Computed values

Zr in place of Hf at the 180° domain wall on (010) in polar orthorhombic (Pca21) HfO2, with the tetragonal pattern kept and the polar layers in register, charge 0, defect at (0, 0, 0) of the non-polar parent's cell, one defect per 53 Å² of wall by r²SCAN+rVV10 -> shortest bond length of Zr at its most favourable position at the domain wall 2.03 Å, Bader charge on Zr at the lowest-energy domain-wall site 2.70 e, distance from Zr to its nearest bonded neighbor in the preferred domain 2.03 Å, Zr Bader charge in the more stable domain 2.69 e